Simulation summary

Task: estimate the r2SCAN result for SrCa<sub>3</sub>Ga<sub>4</sub>Si<sub>4</sub> (P-6m2).
Answer: magnetic moment 0.00 μB/atom

Task: estimate the r2SCAN result for LiAl2NbN4 (Pmn21).
Answer: E<sub>form</sub> -1.30 eV atom⁻¹